We ran r2SCAN+rVV10 on wurtzite Al$_{0.67}$Sc$_{0.33}$N with 16.7% B on the cation sublattice (film orientation (0001), -1% biaxial strain, Al$_{24}$Sc$_{16}$B$_8$N$_{48}$ simulation cell, one quasi-random structure) and found that its volume per cation site is 21.54 Å3, its c/a ratio is 1.538, its ⟨u⟩ is 0.4037 and its average biaxial film stress σ$_f$ (compressive negative) is -3.0 GPa.
When tetragonal (P42/nmc) HfO2 with Ce on 12.5% of the cation sites (clamped to the polar phase's (111) plane at -2% biaxial strain, in its own lowest orientation, one quasi-random Hf28Ce4O64 cell) is calculated with r2SCAN+rVV10 (remark: the tetragonal cell is distorted, and is tetragonal only on average), the volume per cation site is 34.51 Å3 and the average biaxial film stress σ$_f$ (compressive negative) is 0.9 GPa.